At the LC-ωPBE-D3(BJ)/SMD//B3LYP-D4 with no outer waters level, the aqueous conversion of [Ru(C3H10N2)(H2O)4]³⁺ (octahedral, doublet, ligand bound by 2 amine N) to [Ru(C3H11N2)(OH)(H2O)4]³⁺ (octahedral, doublet, ligand bound by 1 amine N, protonated at amine N) (balanced by liquid water; ligand, in any protonation state: 1,3-diaminopropane) (remark: not checked against measurements) shows a standard Gibbs energy change at 25 °C of 38.0 kJ/mol.